LaPb₃ (110) on top of AlSb (110) by r²SCAN+rVV10 with HSE06 band edges (remark: this method failed a lab check: a barrier's change between two metals on one substrate) -> n-type Schottky barrier 1.02 eV, p-type Schottky barrier 0.53 eV
amorphous Sn0.6Ta0.4O2.2 on 4H-SiC by r²SCAN with hybrid band edges (remark: a learned potential made the glass; this method failed a lab check: barrier for electrons) -> conduction band offset (Sn₀.₆Ta₀.₄O₂.₂ minus 4H-SiC) -0.918 eV
NdGa₂ (10-12) on top of cubic SrZrO₃ (100) by r²SCAN+rVV10 with HSE06 band edges (remark: this method failed a lab check: a barrier's change between two metals on one substrate; 4f levels left out) -> n-type Schottky barrier 0.96 eV, p-type Schottky barrier 3.89 eV
HfW₂/AlGaN₂ (000-1) contact by r²SCAN with HSE06 band edges (remark: this method failed its lab check) -> n-type Schottky barrier -0.16 eV, p-type Schottky barrier 4.34 eV
Al₀.₈Si₀.₂O₀.₃₆N₀.₈₃/GaN by r²SCAN with hybrid band edges (remark: a learned potential made the glass; this method failed a lab check: barrier for electrons) -> conduction band offset (Al₀.₈Si₀.₂O₀.₃₆N₀.₈₃ minus GaN) 1.804 eV
HfGa3 on BP(110) by r²SCAN with HSE06 band edges (remark: this method failed its lab check) -> n-type Schottky barrier 1.29 eV, p-type Schottky barrier 0.66 eV
CuZn (110) in contact with scheelite-structured LiYF₄ (112) by r²SCAN+rVV10 with HSE06 band edges -> n-type Schottky barrier 4.04 eV
LuSi/Si (111) contact, with Ge segregated at the interface by r²SCAN with HSE06 band edges (remark: this method failed its lab check) -> n-type Schottky barrier 0.41 eV, p-type Schottky barrier 0.70 eV